Task: estimate the r2SCAN molecular dynamics result for the recoil ejection of AlF from the surface of α-Al2O3(0001) slab with O exchanged for 2 F at a density of 7.3 per nm², starting from the clean surface (kick along the outward normal to the group AlF as a whole, which has 1 Al-O and 2 Al-F bonds to the surface and whose Al lies 0.88 Å below the highest atom, 1.37 nm² cell at 0 K) (remark: not checked against measurements).
Answer: outward kinetic energy left to the AlF3 once it has escaped (estimated after a recoil of 8.51 eV) 0.09 eV, outward kinetic energy left to the AlF3 once it has escaped (estimated after a recoil of 9.009 eV) 0.65 eV, outward kinetic energy left to the AlF3 once it has escaped (estimated after a recoil of 11.63 eV) 2.74 eV and outward kinetic energy left to the AlF3 once it has escaped (estimated after a recoil of 17.1 eV) 5.79 eV